DFT results

compound, case, method, remark, result
"amorphous multicomponent oxide with In, Ga and Zn cations in a mole ratio of 3:2:1", "In atom (bonded to 6 O; 3.15 Å from the defect) at interstitial H (charge -1; as H on metal; nearest metals In at 1.8 Å, In at 1.9 Å, Zn at 3.0 Å, In at 3.2 Å and Ga at 3.2 Å)", HSE06 on r²SCAN geometries, "such values missed their lab check, which had only other elements; a learned potential made the glass; usually not the lowest form at this charge; includes a lasting rearrangement of the glass", ¹¹⁵In quadrupole coupling C_Q (eQV_zz/h) 155 MHz
a-InZnO (In:Zn = 5:1), "In atom (bonded to 5 O at 2.06 to 2.23 Å), non-defective cell, melt-quench realization 7", HSE06 on r²SCAN geometries, "such values missed their lab check, which had only other elements; a learned potential made the glass", ¹¹⁵In quadrupole coupling C_Q (eQV_zz/h) 190 MHz
a-InGaO (In:Ga = 1:2), "In atom (bonded to 6 O; 3.59 Å from the defect) at an O vacancy holding two H (charge 0; as two H on metals; the missing O was bonded to 2 Ga; nearest metals Ga at 1.7 Å, Ga at 1.9 Å, Ga at 2.6 Å, In at 3.4 Å and In at 3.5 Å)", HSE06 on r²SCAN geometries, "such values missed their lab check, which had only other elements; a learned potential made the glass; includes a lasting rearrangement of the glass", ¹¹⁵In quadrupole coupling C_Q (eQV_zz/h) 179 MHz
amorphous InGaZnO4 (cooled at 3 K/ps), "In atom (bonded to 6 O; 3.08 Å from the defect) at an O vacancy with one H 2.2 Å away (charge -1; as H on metal; the missing O was bonded to 1 In, 1 Ga and 2 Zn; the metals nearest to the vacant site are Ga at 1.7 Å, Zn at 1.8 Å, Zn at 2.3 Å, In at 2.4 Å and Zn at 2.9 Å)", HSE06 on r²SCAN geometries, "such values missed their lab check, which had only other elements; a learned potential made the glass; metals trap two of the electrons, and in HSE06 such forms are almost never as stable as charge +1", ¹¹⁵In quadrupole coupling C_Q (eQV_zz/h) 107 MHz
"amorphous multicomponent oxide with In, Ga and Zn cations in a mole ratio of 3:1:1", "In atom (bonded to 6 O; 2.91 Å from the defect) (the higher in coupling of 2 such) at interstitial H (charge +1; as a hydroxyl; nearest metals Ga at 2.4 Å, In at 2.6 Å, Ga at 2.6 Å, In at 2.9 Å and In at 2.9 Å)", HSE06 on r²SCAN geometries, "such values missed their lab check, which had only other elements; a learned potential made the glass", ¹¹⁵In quadrupole coupling C_Q (eQV_zz/h) -198 MHz
a-InGaO (In:Ga = 3:1), "In atom (bonded to 6 O; 3.94 Å from the defect) at two interstitial H from a split H2 (charge 0; as one H on metal and a hydroxyl; the metals nearest to either H are In at 1.9 Å, In at 2.4 Å, Ga at 2.4 Å, In at 2.5 Å and In at 2.9 Å)", LAK on r²SCAN geometries, "such values missed their lab check, which had only other elements; a learned potential made the glass", ¹¹⁵In quadrupole coupling C_Q (eQV_zz/h) 203 MHz
a-InGaO (In:Ga = 2:1), "In atom (bonded to 5 O; to 6 O without the defect; 2.72 Å from the defect) at two interstitial H from a split H2 (charge 0; as one H on metal and a hydroxyl; the metals nearest to either H are In at 1.8 Å, Ga at 2.6 Å, In at 2.7 Å, In at 2.7 Å and In at 2.8 Å)", LAK on r²SCAN geometries, "such values missed their lab check, which had only other elements; a learned potential made the glass", ¹¹⁵In quadrupole coupling C_Q (eQV_zz/h) -320 MHz
a-InZnO (In:Zn = 2:1), "In atom (bonded to 6 O at 2.17 to 2.33 Å), non-defective cell, melt-quench realization 4", DFT-r2SCAN, "such values missed their lab check, which had only other elements; a learned potential made the glass", ¹¹⁵In quadrupole coupling C_Q (eQV_zz/h) -150 MHz; quadrupolar asymmetry 0.26
amorphous form of In2O3, "In atom (bonded to 6 O; 3.45 Å from the defect) at interstitial H (charge -1; as H on metal; nearest metals In at 1.7 Å, In at 3.1 Å, In at 3.1 Å, In at 3.2 Å and In at 3.5 Å)", DFT-r2SCAN, "such values missed their lab check, which had only other elements; a learned potential made the glass; usually not the lowest form at this charge; includes a lasting rearrangement of the glass; the sign means little, as η is near 1", ¹¹⁵In quadrupole coupling C_Q (eQV_zz/h) 127 MHz; quadrupolar asymmetry 0.98
"amorphous multicomponent oxide with In, Ga and Zn cations in a mole ratio of 10:1:1", "In atom (bonded to 5 O; 3.53 Å from the defect) at an O vacancy (charge 0; the missing O was bonded to 2 In and 1 Ga; nearest metals Ga at 1.5 Å, In at 1.6 Å, In at 2.3 Å, In at 3.2 Å and In at 3.5 Å)", DFT-r2SCAN, "such values missed their lab check, which had only other elements; a learned potential made the glass", ¹¹⁵In quadrupole coupling C_Q (eQV_zz/h) -217 MHz; quadrupolar asymmetry 0.60
amorphous In-Zn oxide (In:Zn = 1:1), "In atom (bonded to 6 O; 3.55 Å from the defect) at an O vacancy (charge +2; the missing O was bonded to 2 In and 2 Zn; nearest metals In at 2.4 Å, In at 2.7 Å, Zn at 2.7 Å, Zn at 2.7 Å and Zn at 2.7 Å)", DFT-r2SCAN, "such values missed their lab check, which had only other elements; a learned potential made the glass", ¹¹⁵In quadrupole coupling C_Q (eQV_zz/h) -206 MHz; quadrupolar asymmetry 0.63
"amorphous multicomponent oxide with In, Ga and Zn cations in a mole ratio of 4:1:1", "In atom (bonded to 5 O and 1 H; to 6 O without the defect; 2.09 Å from the defect) at an O vacancy holding one H (charge +1; as H on metal; the missing O was bonded to 2 In, 1 Ga and 1 Zn; nearest metals Ga at 1.9 Å, In at 2.3 Å, Zn at 2.5 Å, In at 2.7 Å and In at 3.9 Å)", LAK on r²SCAN geometries, "such values missed their lab check, which had only other elements; a learned potential made the glass; the sign means little, as η is near 1", ¹¹⁵In quadrupole coupling C_Q (eQV_zz/h) -166 MHz